{"formula": "wurtzite GaN", "sg": "P63mc", "case": "Ca on Ga's site next to interstitial F, charge -2, Cs symmetry", "xc": "RPBE at r2SCAN's lattice", "remark": "further local modes may be missing", "interatomic distance d_F–Ga from the defect F, averaged over 2 adjacent Ga atoms [Å]": 2.027}